First-principles data

Task: estimate the HSE06 on r2SCAN geometries result for an In atom (neighbours O at 2.09, 2.10, 2.13 and 2.18 Å; nearest metal In at 3.04 Å; 2.18 Å from the defect) at an O vacancy (charge +1; the missing O was bonded to 4 In; nearest metals In at 2.2 Å, In at 2.3 Å, In at 2.5 Å, In at 2.5 Å and Ga at 3.5 Å) in amorphous InGaZnO$_4$ with a low mass density of 5.53 g cm⁻³ (remark: a learned potential made the glass; this form is never the stable one in HSE06).
Answer: s contribution to the local spin moment in the PAW sphere 0.066 electrons, n$_p$↑ − n$_p$↓ within the atomic PAW sphere 0.028 electrons and d contribution to the atomic spin moment inside the PAW sphere 0.009 electrons